{"formula": "ordered Hg0.5Zn0.5Se", "sg": "P6_3mc", "xc": "SevenNet-l3i5+D3(BJ) (machine-learned potential)", "energy of formation [eV per atom]": -0.38}
{"formula": "GdNiPb intermetallic", "sg": "Pnma", "xc": "PBE+U", "energy of formation [eV per atom]": -0.39}